Task: estimate the r2SCAN+rVV10 result for a single Pb adatom on Ta(110).
Answer: distance to the nearest Ta atom (at the easiest hop's saddle) 2.93 Å, height above the clean surface's outermost atom (at the easiest hop's saddle) 2.55 Å, Bader charge (at the easiest hop's saddle) -0.03 e and magnitude of its Hirshfeld spin moment (at the easiest hop's saddle) 0.00 μB